First-principles data

Compound	Symmetry	System	Functional	Volume [Å³/atom]
CoAsO4	C2/m	at 2 GPa	LDA	9.5